Calculated properties

When the reaction HfCp2Cl2 → C10H9Cl2Hf* + H* (by C-H scission; HfCp2Cl2 = dichlorobis(cyclopentadienyl)hafnium) at a full inhibitor layer of butanethiol (bound by BuSH → C4H9S* + ½ H2; 5.7 per nm²), less one molecule per cell, on clean Ru(0001) (1.57 nm² cell) is calculated with r2SCAN+rVV10 (remark: not checked against measurements; an unconfirmed saddle), the ETS − E(separated reactants) is 0.86 eV, the Ea from the adsorbed state is 1.47 eV and the ΔETS, inhibited minus uninhibited surface, each at its best site is 2.96 eV.

When the reaction acetone → C3H5O* + H* (as an enolate) on a-Al2O3 (7.2 OH/nm²) (1.11 nm² cell) is calculated with HSE06-D3(BJ)//r2SCAN+rVV10 (remark: r2SCAN+rVV10 missed its lab check on barriers; a lower path may exist; one patch of a glass that a learned potential made; other bonds change too; the slab has a lower form), the ETS − E(separated reactants) is 0.06 eV.

When the reaction O-H* + MoO2Cl2 → O-MoO2Cl* + HCl at a full inhibitor layer of pinacolborane (bound by HBpin + H* → BC6H12O2* + H2; 2.8 per nm²), less one molecule per cell, on amorphous SiO2 with 4.1 OH per nm² (1.45 nm² cell) is calculated with r2SCAN+rVV10 (remark: not checked against measurements; one patch of a glass that a learned potential made; the slab has a lower form), the ETS − E(separated reactants) is 0.02 eV, the Ea from the adsorbed state is 0.66 eV, the reaction energy from the separated reactants to the adsorbed products is -0.21 eV and the ΔE, separated reactants → separated products is 0.18 eV.

When the reaction N-H* + Hf(NMe2)4 → N-Hf(NMe2)3* + HNMe2 (Hf(NMe2)4 = tetrakis(dimethylamido)hafnium) at a full inhibitor layer of acetic acid (bound by AcOH + NH2* → C2H3O2* + NH3; 4.3 per nm²), less one molecule per cell, on amorphous Si3N4 film surface with NH2 and NH site densities of 4.3 and 4.3 nm⁻², respectively (1.16 nm² cell) is calculated with optB88-vdW//r2SCAN+rVV10 (remark: not checked against measurements; its edge-sharing tetrahedra may be unusually reactive; one patch of a glass that a learned potential made; the slab has a lower form), the ETS − E(separated reactants) is -0.09 eV, the Ea from the adsorbed state is 1.20 eV, the ΔETS, inhibited minus uninhibited surface, each at its best site is 0.85 eV, the reaction energy from the separated reactants to the adsorbed products is -1.14 eV and the ΔE, separated reactants → separated products is -0.97 eV.

We ran r2SCAN+rVV10 on the reaction MoCl5 → MoCl4* + Cl* at a full inhibitor layer of pentanenitrile (bound by BuCN → C5H8N* + ½ H2; 2.6 per nm²), less one molecule per cell, on clean Mo(110) (1.54 nm² cell) (remark: not checked against measurements) and found that its ETS − E(separated reactants) is -5.97 eV, its Ea from the adsorbed state is 0.16 eV and its reaction energy from the separated reactants to the adsorbed products is -6.19 eV.

We ran optB88-vdW//r2SCAN+rVV10 on the reaction [C4H10O3P]* + Ru(chd)(CO)3 → [C4H10O3P]Ru(chd)(CO)2* + CO (Ru(chd)(CO)3 = tricarbonyl(1,3-cyclohexadiene)ruthenium) at a full inhibitor layer of butylphosphonic acid (bound by BuPO3H2 → PC4H10O3* + ½ H2; 5.6 per nm²), less one molecule per cell, on bare TiN(100) (1.78 nm² cell) (remark: not checked against measurements; from a constrained structure, not a true saddle) and found that its ETS − E(separated reactants) is 3.70 eV and its Ea from the adsorbed state is 4.46 eV.

When the reaction O-[C3H9Si]* + HfCpCl3 → O-Hf(C5H5)Cl2* + [C3H9Si]Cl (HfCpCl3 = trichloro(cyclopentadienyl)hafnium) at a full inhibitor layer of (dimethylamino)trimethylsilane (bound by SiMe3(NMe2) + H* → SiC3H9* + C2H7N; 2.5 per nm²), less one molecule per cell, on a-HfO2 (6.7 OH/nm²) (1.19 nm² cell) is calculated with HSE06-D3(BJ)//r2SCAN+rVV10 (remark: not checked against measurements; one patch of a glass that a learned potential made), the ETS − E(separated reactants) is 0.84 eV, the Ea from the adsorbed state is 2.35 eV, the reaction energy from the separated reactants to the adsorbed products is -0.60 eV and the ΔE, separated reactants → separated products is -0.26 eV.

We ran r2SCAN+rVV10 on the reaction Hf(NMe2)4 → Hf(NMe2)3* + NMe2* (Hf(NMe2)4 = tetrakis(dimethylamido)hafnium) at a full inhibitor layer of butylphosphonic acid (bound by BuPO3H2 → PC4H10O3* + ½ H2; 5.4 per nm²) on clean W(110) (1.48 nm² cell) (remark: not checked against measurements; a structure isn't fully relaxed; a surface atom is drawn up, over an unknown barrier; from a constrained structure, not a true saddle; its electronic state is in doubt; the inhibitors move aside, over an unknown barrier) and found that its ETS − E(separated reactants) is 11.47 eV, its Ea from the adsorbed state is 12.16 eV and its ΔETS, inhibited minus uninhibited surface, each at its best site is 15.06 eV.

We ran r2SCAN+rVV10 on the reaction HfCp(NMe2)3 → C11H22HfN3* + H* (by C-H scission; HfCp(NMe2)3 = (cyclopentadienyl)tris(dimethylamido)hafnium) at a full inhibitor layer of ethanethiol (bound by EtSH → C2H5S* + ½ H2; 6.1 per nm²), less one molecule per cell, on clean Cu(111) (1.48 nm² cell) (remark: not checked against measurements; the inhibitors move aside, over an unknown barrier) and found that its ETS − E(separated reactants) is 0.84 eV, its Ea from the adsorbed state is 1.62 eV and its ΔETS, inhibited minus uninhibited surface, each at its best site is 1.48 eV.